| Compound | Symmetry | Theory | Remark | Average volume per atom [Å^3/atom] |
|---|---|---|---|---|
| Pd4Co2Si3 | Amm2 | r2SCAN+rVV10 | doubtful | 13.0 |